Calculated properties

a mean-field microkinetic model on rev-vdW-DF2 (worse than guessing on published processes) run on thermal ALD of Ru films on a Ru(0001) substrate by alternating pulses of Ru(η4-C4H6)(η6-C6H5Et) and H2, doses: 10 Pa for 2 s then 100 Pa for 10 s, with 5 s purges, PhEt: ethylbenzene (remark: this model missed its lab check; the precursor already loosens a ligand as it lands; the model has no sink for the precursor's carbon, so any that stays limits growth; self-limited growth, with solid C favoured; may be a numerical spike) finished: net GPC (Ru, 300 °C) = 0.19 atoms/nm²